Computed values

## InGa2Bi3 (I-4m2, No. 119)
SG4 results
formation energy per atom: 0.11 eV per atom